{"compound": "Ta4La2Si3GeC2", "space_group": "I4mm", "method": "PET-MAD-S 1.6 (machine-learned potential)", "speed of sound (shear waves, polycrystal) [km/s]": 2.996, "elastic-constant Debye temperature TD [K]": 381.1}
{"compound": "MgFr2SeS", "space_group": "Ima2", "method": "PET-MAD-S 1.6 (machine-learned potential)", "speed of sound (shear waves, polycrystal) [km/s]": 1.059, "elastic-constant Debye temperature TD [K]": 107.2}
{"compound": "Tl4Ga4S6TeSe", "space_group": "Cm", "method": "PET-OMAD-S (machine-learned potential)", "speed of sound (shear waves, polycrystal) [km/s]": 1.637, "elastic-constant Debye temperature TD [K]": 188.7}
{"compound": "Zn2SiGeP4", "space_group": "I-4", "method": "r²SCAN", "speed of sound (shear waves, polycrystal) [km/s]": 3.887, "elastic-constant Debye temperature TD [K]": 477.3}